Formula, Space group, Theory, Result
Ba2TiPoO6, R-3, an optimally tuned hybrid with spin-orbit coupling, calculated band gap 2.81 eV
gadolinium nickel boride GdNi12B6, R-3m, r2SCAN, average volume per atom 9.9 Å³/atom
lithium rhodium zirconium sulfide LiRhZr2S6, R-3, r2SCAN, "calculated smallest direct band-gap energy E_g,dir 1.66 eV"
manganese iron tin arsenide Mn3FeSnAs, Pmm2, r2SCAN, average volume per atom 16.4 Å³/atom
potassium chromium titanium oxide KCrTi2O6, C2/m, r²SCAN+U, "calculated smallest direct band-gap energy E_g,dir 2.41 eV"
Cs2Ca2BrCl5, I422, r2SCAN, r2SCAN high-frequency relative permittivity 2.72
NiMnF4, Cmmm, HSE06, "calculated smallest direct band-gap energy E_g,dir 4.50 eV; theoretical density 4.29 g/cm3"
potassium sodium telluride KNaTe2, Pmma, r²SCAN+rVV10, theoretical density 4.00 g/cm3; ΔE vs. competing phases 60 meV per atom; atomization energy per atom 2.66 eV per atom